Computed values

* wurtzite GaN (P6_3mc, hexagonal), V_Ga-F_N associate, charge +2, spin 3/2, about Cs symmetry, nucleus: Ga with 4 N at 1.93 to 1.94 Å, 1.94 Å from the atom with the most spin, mean of 2 alike: PBEsol on HSE06 geometries (remark: a state with opposed spins is lower; the ground state is unsure) quadrupole coupling eQVzz/h of ⁶⁹Ga 6.19 MHz, net spin on the atom (in its Voronoi cell) 0.001 electrons
* monoclinic Ga2O3, O_i, charge -1, spin 1/2, about Ci symmetry, nucleus: Ga with 4 O at 1.83 to 1.91 Å, 4.58 Å from the atom with the most spin, mean of 2 alike: r²SCAN on HSE06 geometries (remark: this charge is never the stable one) quadrupole coupling eQVzz/h of ⁶⁹Ga 25.8 MHz, net spin on the atom (in its Voronoi cell) 0.001 electrons
* InGaZnO4 (P2/m), interstitial F next to interstitial H, Ga and Zn ordered in rows, charge +1, spin 1/2, about C1 symmetry, nucleus: Ga with 4 O at 1.81 to 1.86 Å, 2.6 Å from the atom with the most spin: DFT-HSE06 (remark: a lower, rearranged state exists) quadrupole coupling eQVzz/h of ⁶⁹Ga 16.9 MHz, field-gradient asymmetry η 0.21, net spin on the atom (in its Voronoi cell) -0.008 electrons, net s spin on the atom (in its PAW sphere) -0.003 electrons, net p spin on the atom (in its PAW sphere) -0.006 electrons